Computed values

We ran ωB97M-V/SMD//B3LYP-D4 with no outer waters on the [Cr(C₄H₃O₆)(H₂O)₃] species in an aqueous medium (octahedral, quartet, ligand bound by 1 alcohol O and 2 carboxyl O, protonated at alcohol O; ligand, in any protonation state: L-tartrate) and found that its net atomic charge of chromium from intrinsic atomic orbitals is 1.49 e, its summed intrinsic-atomic-orbital charge over the L-tartrate ligand is -1.98 e, its average IAO charge per water ligand is 0.16 e, its IAO charge on the most positive H is 0.444 e and its spin population on Cr is 2.92.